| formula | symmetry | observed | theory | result |
|---|---|---|---|---|
| KNa2FeO3 | Pnma | - | r²SCAN+U | enthalpy of formation -1.70 eV per atom |
| Pb$_{2}$Pt$_{3}$Se$_{2}$ | R$\bar{3}$m | - | r²SCAN+rVV10 | V/N 22.0 Å³ per atom |
| Mn$_{3}$Ni$_{2}$O$_{8}$ | C2/m | - | r²SCAN+U | V/N 10.0 Å³ per atom |
| boron carbide (B$_{13}$C$_{2}$) | - | B6.5C (alloy, R-3m): density = 2.44 g/cm³ (X-ray) | r2SCAN | density 2.46 g cm⁻³; energy relative to the most stable decomposition products -8 meV/atom; atomisation energy per atom 6.45 eV per atom; total DOS at the Fermi energy 0.22 per eV per atom |